| compound | symmetry | method | formation enthalpy [eV per atom] |
|---|---|---|---|
| trigonal PdPtMnTe6 | P312, no. 149 | MACE-MPA-0 (machine-learned potential) | -0.34 |
| trigonal BaSrTe2O8 | P-3m1, no. 164 | r²SCAN | -1.84 |
| tetragonal Ru2NiPtSi2 | P4/mmm, no. 123 | rMS-RPBEl | -0.34 |
| Zr4RuAu | P4/mmm | r²SCAN | -0.47 |